Sn [Cmcm, #63] | DFT (PBEsol) | reflectivity at 589 nm: 80.20 % | refractive index at 589 nm: 1.734 | extinction coefficient k at 589 nm: 5.248 | refractive index at 193 nm: 0.270 | extinction coefficient k at 193 nm: 1.972 [lab value: Sn (I41/amd): refractive index 1.48 (at 589 nm, reflected light polarization)]
BiTeSe3 [P2_1/m, #11], external pressure of 6 GPa | DFT (r2SCAN) | reflectivity at 589 nm: 52.55 % | refractive index at 589 nm: 4.614 | extinction coefficient k at 589 nm: 2.717 | refractive index at 193 nm: 0.910 | extinction coefficient k at 193 nm: 1.679